First-principles data

NaAgClBr (R3m), +3% biaxial strain in the (0001) plane | PBE+D3 | strain energy E_s: 4.392 meV atom⁻¹ | mean in-plane stress (negative in compression): 0.953 GPa